4H-SiC in P63mc, vacancy of Si next to interstitial F, on the quasi-cubic site of Si, net spin 1 μB at charge -2 and 0 μB at charge -3 by HISS (remark: such values missed their lab check) → Franck–Condon shift dFC in charge state -2, from the geometry of charge state -3 0.52 eV, mean number of phonons emitted (Huang–Rhys factor) on relaxing in charge state -2 from the charge -3 geometry 9.6, effective harmonic phonon energy of the q = -2 potential energy curve in the -2/-3 configuration coordinate diagram 49 meV, Franck–Condon shift dFC in charge state -3, from the geometry of charge state -2 0.53 eV, mean number of phonons emitted (Huang–Rhys factor) on relaxing in charge state -3 from the charge -2 geometry 9.7, effective harmonic phonon energy of the q = -3 potential energy curve in the -2/-3 configuration coordinate diagram 49 meV
cubic magnesium aluminate in Fd-3m, spinel structure, in tension along [110], other stresses relaxed by r²SCAN → true stress at 1% tensile strain 2.81 GPa, true stress at 2.5% tensile strain 6.72 GPa, true stress at 5% tensile strain 12.6 GPa, true stress at 7.5% tensile strain 17.3 GPa, true stress at 10% tensile strain 21.0 GPa, true stress at 12.5% tensile strain 23.5 GPa
S_N at a two-Si-backed N dangling-bond site near the Si3N4/Si(001) interface, 0.4 Å into the amorphous Si3N4 from interface 1 by HISS (remark: one site in one model; the defect moves or rebonds away from this site; its depth differs with its charge; not checked against measurements) → passivation reaction energy (negative if exothermic) exchanging atoms with orthorhombic S8 and N2 molecules (Fermi level at mid-gap of Si) 0.75 eV
alpha-alumina in R-3c, germanium atom occupying an aluminum lattice site paired with the oxygen vacancy, net spin 0 μB at charge +1 and 1 μB at charge 0 by HSE (remark: such barriers missed their lab check, and real ones can be far lower) → classical electron trapping barrier from configuration-coordinate potential energy curves, defect charge +1 before capture 0.20 eV, Eb (Marcus), electron capture, q = +1 0.21 eV
the reaction Ni(tmeda)(C2H5)Cl* → Ni(tmeda)Cl* + C2H5* on Ni(111), tmeda: tetramethylethylenediamine by optB88-vdW//rev-vdW-DF2 (remark: the same calculation in rev-vdW-DF2 missed its lab check; the barrier may be too low, as DFT didn't follow the whole path) → activation energy from the adsorbed reactant 0.16 eV
the gas-phase ligand exchange Ru(Me-amd)2(CO)2 + SiH(CH3)3 → RuH(Me-amd)(CO)2 + Si(CH3)3(N(C(CH3)(NCH3))(CH3)), Me-amd: N,N'-dimethylacetamidinate by ωB97M-V//ωB97X-D3(BJ) (ωB97X-V for some structures) (remark: not checked against measurements) → 298 K reaction enthalpy 7.4 kJ/mol, Gibbs free energy of the products relative to the reactants at 100 °C and 1 bar -0.2 kJ/mol, Gibbs free energy of the products relative to the reactants at 200 °C and 1 bar -2.7 kJ/mol, Gibbs free energy of the products relative to the reactants at 300 °C and 1 bar -5.4 kJ/mol, Gibbs free energy of the products relative to the reactants at 400 °C and 1 bar -8.2 kJ/mol
V_O–N complex near the m-HfO2(001)/a-SiO2 interface, 0.6 Å into the amorphous SiO2 from interface 1 by HISS (remark: one site in one model; includes a wider rearrangement of the stack; its depth differs with its charge; not checked against measurements) → Eb(N) at constant q = +2 (vs. free N atom, Eb > 0 means bound) 1.30 eV
hcp Ru (20-21)[1-210] symmetric tilt grain boundary containing S, one solute atom per 0.72 nm² by r²SCAN (remark: not checked against measurements; the host has moments that may be an artifact) → FS segregation energy with the solute staying at the site exposed by cleavage, substitutional site in bulk Ru as zero (negative = bound) -4.14 eV
elementary step Al(C2H5)Cl2* + * → Al(C2H5)Cl* + Cl* on Ni2Al3(10-11) with Al termination by RPBE//rev-vdW-DF2 → activation energy from the adsorbed reactant 0.34 eV, ETS relative to the gas-phase reactant -1.24 eV
wurtzite GaN with Li on 8.33% of the cation sites and Ti on 16.7% of the cation sites, stress-free, one quasi-random Ga36Ti8Li4N48 cell by r2SCAN+rVV10 (remark: this method missed its lab check) → basal-plane high-frequency permittivity ε∞,11, 3 ∥ c 5.90, high-frequency dielectric constant parallel to the c axis 6.09
gallium nitride, magnesium atom occupying a gallium lattice site paired with interstitial lithium, charge 0, atom: Li with 3 N at 1.94 to 2.00 Å, 1 Mg at 2.30 Å and 5 Ga at 2.32 to 2.46 Å, part of the defect by HSE06 ΔSCF on r2SCAN geometries (remark: such values missed their lab check, which had only other elements) → Li 1s core-level binding energy shift relative to substitutional Li on the Ga site in charge state -2 3.54 eV
wurtzite AlN in P63mc, C on N's site, charge +5, C relaxed off the site, like an interstitial beside a vacancy, no free-carrier scattering, 1e20 defects/cm³, averaged over directions by HSE06 (partly with r2SCAN force constants) + T-matrix and Boltzmann transport (remark: the same calculation in r2SCAN missed its lab check on dopants that give free carriers; the defect's scattering is probably a little low; the force constants are rough) → loss of lattice thermal conductivity (LTC) at 300 K 72 %, excess thermal resistivity at 300 K 7.5 m K/kW
a-InGaZnO (In:Ga:Zn = 1:4:1), O atom (bonded to 3 In; 3.13 Å from the defect) at interstitial H (charge +1; as a hydroxyl; nearest metals Zn at 2.4 Å, In at 2.7 Å, In at 2.8 Å, Zn at 2.9 Å and Ga at 3.2 Å) by r²SCAN (remark: such values missed their lab check; a learned potential made the glass; the sign means little, as η is near 1) → ¹⁷O NMR quadrupolar coupling parameter C_Q 3.47 MHz, asymmetry parameter η of the electric field gradient tensor 0.91
amorphous oxide of In and Ga in the atomic ratio 2:1, O atom (neighbours In at 2.06 Å (which has 6 O), In at 2.11 Å (5 O), In at 2.13 Å (7 O)), defect-free, quenched sample 3 by r²SCAN (remark: not checked against measurements; a learned potential made the glass) → O 1s binding energy shift without final-state effects, relative to the O average in the defect-free film -0.69 eV
a-InGaZnO (In:Ga:Zn = 1:1:2), O atom (bonded to 2 Ga and 1 Zn; 3.66 Å from the defect) at an O vacancy (charge 0; the missing O was bonded to 2 Ga and 1 Zn; nearest metals Zn at 1.5 Å, Ga at 1.8 Å, Ga at 2.1 Å, Zn at 3.1 Å and Zn at 3.3 Å) by LAK on r2SCAN geometries (remark: such values missed their lab check; a learned potential made the glass; includes a lasting rearrangement of the glass) → ¹⁷O NMR quadrupolar coupling parameter C_Q 4.62 MHz
hydrogenated amorphous silicon, with 10% H (modelled as H12Si108), reaction Si-H + HBr → Si-Br + H2 of one molecule with one Si-H bond, at one 1.49 Å bond picked for a low transition state, with the attacked Si bonded to H at 1.49, Si at 2.37, Si at 2.42 and Si at 2.48 Å, and the leaving H to 1 Si by r2SCAN on r2SCAN+rVV10 geometries (remark: the same calculation in r2SCAN+rVV10 missed its lab check on reaction energies; a learned potential made the glass; some cells of the glass have a lower form) → reaction energy E_rxn (w.r.t. the isolated molecule and bare glass, by-product outgassed, negative if downhill) -0.67 eV
anatase titanium dioxide in I41/amd, magnesium atom occupying a titanium lattice site, net spin 2 μB at charge +2 and 1 μB at charge +1 by DD-r2SCAN (remark: the same atoms are lower as another defect; such values missed their lab check) → effective harmonic phonon energy of the q = +2 potential energy curve in the +2/+1 configuration coordinate diagram 41 meV, Franck–Condon shift dFC in charge state +1, from the geometry of charge state +2 1.46 eV, mean number of phonons emitted (Huang–Rhys factor) on relaxing in charge state +1 from the charge +2 geometry 28, effective harmonic phonon energy of the q = +1 potential energy curve in the +2/+1 configuration coordinate diagram 47 meV, emission linewidth at 0 K for electron capture by the +2 charge state 0.65 eV
amorphous oxide of Ga and Zn in the atomic ratio 1:2, Zn atom (bonded to 4 O; 2.89 Å from the defect) at interstitial H (charge +1; as a hydroxyl; nearest metals Zn at 2.5 Å, Ga at 2.5 Å, Zn at 2.6 Å, Zn at 2.9 Å and Zn at 3.1 Å) by r²SCAN (remark: such values missed their lab check; a learned potential made the glass; the sign means little, as η is near 1) → ⁶⁷Zn quadrupole coupling C_Q (eQV_zz/h) -22.5 MHz, asymmetry parameter η of the electric field gradient tensor 0.93
hydroxylated (0001) surface of hexagonal La2O3 with 10.0 OH groups per nm², Al atom (in C2H5Al; bonded to C, and to 3 O of the surface) of the adsorbed product of the step O-H* + O-AlEt2* → (O)2AlEt* + C2H6 (earlier: AlEt3 monomer binds at O-H and loses Et as C2H6), coverage 0.83 per nm² by r2SCAN on r2SCAN+rVV10 geometries (remark: one of several forms of this termination; the surface is metastable, as it has a lower form; the product may have lower forms; a little less sure, as it converged slowly) → final-state partial charge on Al from Bader analysis, including the charge of the core hole 2.70 e, change in adsorbate Bader electron population from the ground state to the core-hole state (overestimates electron transfer) 0.39
the reaction Al(iPr-amd)(CH3)2* → Al(iPr-amd)(CH3)* + CH3* on Al/Cu-terminated η2-CuAl(001) (axes b < c < a), iPr-amd: N,N'-diisopropylacetamidinate by optB88-vdW//rev-vdW-DF2 (remark: the same calculation in rev-vdW-DF2 missed its lab check) → activation energy from the adsorbed reactant 0.22 eV, ETS relative to the gas-phase reactant -1.28 eV
Ru substituting for Si at the coincidence interface of Si-terminated CoSi2(111) with Ru(0001), one solute atom per 0.86 nm², matched at 7:13 surface cells, rotated by 5.2°, Ru strained by 2% and 2% by r²SCAN (remark: not checked against measurements; an idealized interface, with no sites tried inside the Ru; the conductor would break within itself first) → ΔEFS of a substitutional solute, bulk CoSi2 site to CoSi2 fracture surface (negative if bound) -0.79 eV
atomic F adlayer on the Si/Ti-terminated Ti5Si3(0001) surface, 10.4 F atoms/nm² by r2SCAN+rVV10 on rescaled rev-vdW-DF2 geometries (remark: the same calculation in rev-vdW-DF2 missed its lab check on pure metals; the slab may have a lower magnetic state; metastable, as a structure with one of the layer's atoms under the surface lies lower) → reaction energy per F atom for HF(g) → F* + ½ H2(g), negative if exothermic -1.55 eV
SiH2I/PF3-covered δ-Ni2Si(100) (b < a < c, Ni-terminated, 2.9 PF3/nm²), 1.05 nm² cell by r2SCAN+rVV10//rev-vdW-DF2 (remark: the same calculation in rev-vdW-DF2 missed its lab check on clean surfaces; the layer rearranges into a higher form than its reference, and a lower one may exist) → energy of formation from SiH4(g), HI(g) and H2(g) -2.76 eV
a bilayer of PtSSe (Se-Pt-S from the bottom) on PtSe2 in AbC CbA stacking, sites lettered from the bottom, anions in capitals, strained to a common lattice by DFT-LDA (remark: not checked against measurements) → relative energy ΔE (reference: AbC AcB stacking) 124.56 meV per unit cell, interlayer distance between facing atomic planes 3.738 Å, electrostatic potential jump from the vacuum below to the vacuum above -670.8 mV